Computed values

According to ωB97M-V/SMD//B3LYP-D4, the second transition state in the aqueous cleavage of the Si-Ge bond of Si(GeH3)2(OH)-GeH3 (a cluster model of SiGe) by F⁻ with NH4⁺ (3 further explicit waters, etchant at 1 mol/L, its parts already together, associative path; at this point: Si-Ge breaks) has a WBI of the Si–Ge bond to the leaving group of 0.32, an IAO partial charge of the central Si of 1.08 e and a charge of the departing Ge atom in the intrinsic atomic orbital basis of -0.24 e. According to ωB97M-V/SMD//B3LYP-D4, the intermediate in the aqueous oxidation of the Si-Ge bond of Si(GeH3)2(OH)-GeH3 (a cluster model of SiGe) by H2O2 with HCl (3 further explicit waters, etchant at 1 mol/L, its parts already together, multistep oxidation; at this point: adduct) has a WBI of the Si–Ge bond to the leaving group of 0.94, an IAO partial charge of the central Si of 0.55 e and a charge of the departing Ge atom in the intrinsic atomic orbital basis of 0.23 e. At the ωB97M-V/SMD//B3LYP-D4 level, the first transition state in the aqueous oxidation of the Si-Ge bond of SiH2(OH)-GeH3 (a cluster model of SiGe) by peracetic acid with HF (3 further explicit waters, etchant at 1 mol/L, its parts already together, multistep oxidation; at this point: Si-F forms and 5 H transfers) shows a WBI of the Si–Ge bond to the leaving group of 0.93, an IAO partial charge of the central Si of 0.95 e, a charge of the departing Ge atom in the intrinsic atomic orbital basis of 0.13 e and a Wiberg index for the partially formed Si-F bond of 0.37. At the ωB97M-V/SMD//B3LYP-D4 level, the third saddle point along the NH3-promoted aqueous hydrolysis of the Si-Ge bond of Si(OH)3-GeH3 (cluster model for SiGe) (3 further explicit waters, etchant at 1 mol/L, associative path; at this point: Si-Ge breaks) shows a WBI of the Si–Ge bond to the leaving group of 0.36, an IAO partial charge of the central Si of 1.81 e and a charge of the departing Ge atom in the intrinsic atomic orbital basis of -0.28 e. According to ωB97M-V/SMD//B3LYP-D4, the first intermediate in the aqueous cleavage of the Si-Ge bond of SiH(GeH3)2-GeH3 (a cluster model of SiGe) by F⁻ with NH4⁺ (3 further explicit waters, etchant at 1 mol/L, its parts already together, associative path; at this point: adduct) has a WBI of the Si–Ge bond to the leaving group of 0.95, an IAO partial charge of the central Si of 0.50 e, a charge of the departing Ge atom in the intrinsic atomic orbital basis of 0.18 e and a Wiberg bond index of the newly formed Si–F bond of 0.30.